Computed values

| formula | symmetry | functional | result |
|---|---|---|---|
| Co₂AuZn₃ | #65 | r²SCAN | magnetisation 0.44 T; spin polarisation at Fermi level 25 % |
| MnRu3 | P63/mmc | r²SCAN | magnetisation 0.25 T; spin polarisation at Fermi level 4 % |
| Tl₃UCl₆ | #14 | r2SCAN+U | magnetisation 0.10 T |
| La₄Ag₃Sn | #139 | r²SCAN | magnetisation 0.043 T; spin polarisation at Fermi level 39 % |
| Rb2CeUS4 | P2/m | r2SCAN+rVV10 | magnetisation 0.20 T |
| Cs₂NaCu₂Cl₆ | #12 | r2SCAN+rVV10 | magnetisation 0.038 T; spin polarisation at Fermi level -100 % |
| Ba₂MnPuO₆ | #225 | r2SCAN+U | magnetisation 0.56 T |
| Sc6FeTe2 | P-62m | r²SCAN | magnetisation 0.13 T; spin polarisation at Fermi level -3 % |